Computed values

Q: What does PBEsol give for a neutral Al vacancy in NaTl2AlF6 (Fm-3m) (40-atom cell)?
A: The calculated widest gap near the Fermi level is 2.401 eV and the calculated gap between filled and empty levels is 0.297 eV.